Calculated properties

triclinic C12H10As2Te2 (P1, No. 1); r²SCAN+D3(BJ); heat of formation: 0.19 eV atom⁻¹
monoclinic SiMnSe4 (C2/m, No. 12); HSE06 (remark: doubtful: it includes the strain energy of another functional's geometry); heat of formation: -0.45 eV atom⁻¹
monoclinic C14H20CuF12N2O2 (P2/c, No. 13); r²SCAN+D3(BJ); heat of formation: -0.75 eV atom⁻¹
CsHgInF6 (P312); PBEsol; heat of formation: -2.25 eV atom⁻¹